First-principles data

hydroxylated m-HfO₂(-111) surface (OH coverage: 2.3 nm⁻² terminal, 2.3 nm⁻² bridging), band of the C-C stretch of CH3 bonded to C (one mode per cell) at the reacting site after the step O-H* + ZnEt2 → O-ZnEt* + C2H6, computational cell 1.3 nm² in area; r2SCAN+rVV10 (remark: the product may have lower forms); mean length of the stretching bonds: 1.535 Å; Cartesian force constant between the bond's two atoms (along the bond): 17.3 eV/Å²